DFT results

(100) GeSiO4 surface [Pmn2_1], thickness t = 8.4 Å by HSE06@PBE → CBM depth below vacuum 5.40 eV
(001) NiBi2 surface [C2/m], thickness t = 16.4 Å by SevenNet-0 (machine-learned potential) → surface energy 0.19 J/m^2
(110) fcc Ti surface, thickness t = 10.0 Å by r²SCAN → WF 3.26 eV; vs measured: Ti (P63/mmc): work function 4.1 eV (polycrystal, preferred literature value)
(110) zircon-type ThSiO4 surface, thickness t = 5.0 Å by PBEsol → CBM depth below vacuum 2.99 eV